DFT results

Calculations on a Zr atom (bonded to 6 O at 2.02 to 2.53 Å; 6.0 Å into the amorphous Hf0.5Zr0.5O2 from the interface) in a stack of amorphous Hf₀.₅Zr₀.₅O₂/amorphous SiO₂ heterostructure with r²SCAN ΔSCF on HSE06 geometries (remark: atoms' shifts narrowly missed their lab check; one small model of the interface) yield a Zr 3d binding energy shift relative to the average inside the amorphous Hf₀.₅Zr₀.₅O₂ of 0.24 eV. Calculations on As on the Zr site in m-ZrO₂ (charge +1, atom: Zr with 7 O at 2.04 to 2.32 Å, 3.9 Å from the defect) with r²SCAN ΔSCF (remark: such values missed their lab check, which had only other elements) yield a change in zirconium 3d binding energy from its perfect-crystal value of 0.44 eV, an initial-state Zr 3d binding-energy shift with respect to the pristine crystal of 0.47 eV and a ΔEB(Zr 3d) due to final-state effects (vs. the pristine host) of -0.03 eV. With r²SCAN ΔSCF, we obtain for a complex of F on the O site and an O vacancy in HfZrO₄ [Pc] (polar orthorhombic phase, Hf and Zr in alternate (001) planes, charge -3, on the O site with 2 Hf at 2.04 to 2.13 Å and 1 Zr at 2.17 Å and the O site with 2 Zr at 2.04 to 2.16 Å and 1 Hf at 2.13 Å, atom: Zr with 5 O at 2.21 to 2.75 Å, 1 F at 2.23 Å and 1 Zr at 3.04 Å, 1.7 Å from the defect) (remark: such values missed their lab check, which had only other elements) a change in zirconium 3d binding energy from its perfect-crystal value of -3.52 eV, an initial-state Zr 3d binding-energy shift with respect to the pristine crystal of -2.14 eV and a ΔEB(Zr 3d) due to final-state effects (vs. the pristine host) of -1.38 eV.